compound, symmetry, case, method, remark, ΔE(H*) − ΔE(OH*) computed with r2SCAN [eV]
Ti2Pd4Zn, "I4/mmm, no. 139", slab: large, DFT-r2SCAN, +0.87 eV on another face, 0.12